Simulation summary

With mBJ, we obtain for post-perovskite MgGeO3 [Cmcm] an electron effective mass of 0.37 m0.
Calculations on Na₂SrS₂ [P3̄m1] with SOGGA yield an electron effective mass of 0.27 m0.
With r²SCAN, we obtain for YScTa₂Ir₄Sb₄ [P2₁] (periodic 2/2 multilayer) an electron effective mass of 0.65 m0.
Calculations on CdI2-type NiO₂ with rVV10 yield an electron effective mass of 0.74 m0.
Calculations on Ba₂SrMgSe₂S₂ [Pm] (periodic 3/3 multilayer) with BEEF-vdW yield an electron effective mass of 0.48 m0.
Calculations on Na2SrSeS [P3m1] (1 + 1 superlattice) with WC yield an electron effective mass of 0.24 m0.
With rSCAN, we obtain for Sr₂MgH₆ [P3̄m1] (remark: doubtful) an electron effective mass of 0.42 m0.
With r²SCAN, we obtain for BeGa₂Te₄ [I4̄] an electron effective mass of 0.50 m0.
Calculations on TiGeO₄ [I4₁/a] with PBEsol (remark: doubtful) yield an electron effective mass of 2.85 m0.
With SCAN, we obtain for NaLiTa2O6 [R3] (1 + 1 superlattice) an electron effective mass of 1.09 m0.
With LAK, we obtain for SnSiO4 [I-4m2] an electron effective mass of 0.32 m0.
Calculations on wurtzite GaP [P63mc] with PBEsol yield an electron effective mass of 0.18 m0. Measurements on GaP (F-43m) find an electron mass of 0.25 m_e (n-type, cyclotron mass, B along [100], pulsed-field cyclotron resonance).
Calculations on LaLuO₃ [P2/c] (periodic 2/2 multilayer) with PBEsol yield an electron effective mass of 1.71 m0.
Calculations on In₂NbVO₈ [Amm2] (periodic 1/1 multilayer) with LAK yield an electron effective mass of 2.89 m0.
Calculations on Ba₄CuAuAs₂ [P4/mmm] (periodic 1/1 multilayer) with AM05 yield an electron effective mass of 0.13 m0.
With vdW-DF-cx, we obtain for BaSr₂TeSeS [P1] (periodic 1/1 multilayer) (remark: doubtful) an electron effective mass of 0.37 m0.